Computed values

epsilon-Hf3N2 by DFT-r2SCAN → D_calc 13.50 g/cm^3, energy relative to competing phases -28 meV per atom, cohesion energy 7.34 eV/atom, density of states at the Fermi energy 0.25 per eV per atom
rubidium copper bromide (Rb2CuBr5) in P4/mmm by r2SCAN+rVV10 → ΔEf -1.13 eV/atom